DFT results

1. porous methylated silica glass (SiCOH) containing two CH3 groups per three Si (modeled by Si27C18O45H54), reaction Si-O + H2O → Si-OH + H-O of one molecule with one Si-O bond, one representative site, d(Si–O) = 1.63 Å, ∠Si–O–Si = 134°, attacked Si bound to 3 O + 1 C, leaving O to 2 Si: rev-vdW-DF2 on r2SCAN+rVV10 geometries (remark: the same calculation in r2SCAN+rVV10 missed its lab check on reaction energies; the glass is a bond-switching model) product-state energy with the free molecule plus empty glass as the zero of energy (negative = more stable) -0.12 eV
2. clean (100) surface of TiN, reaction HexSH → C6H13S* + H* (by S-H scission, on the surface's metal atoms; HexSH = hexanethiol), lateral cell area: 1.16 nm²: RPBE//r2SCAN+rVV10 (remark: not checked against measurements) ΔEr for forming the adsorbed products from the non-interacting reactants, with the surface annealed 0.21 eV
3. surface decomposition of PF3* to PF2* + F* on the Si termination of CoSi2(111): RPBE//rev-vdW-DF2 (remark: not checked against measurements) surface reaction energy ΔE, each adsorbate in its own cell 0.09 eV
4. elementary step MoOF2* + * → MoF2* + O* on Mo(110): r2SCAN+rVV10//rev-vdW-DF2 (remark: this method puts whole depositions too far uphill) surface reaction energy ΔE, each adsorbate in its own cell -0.76 eV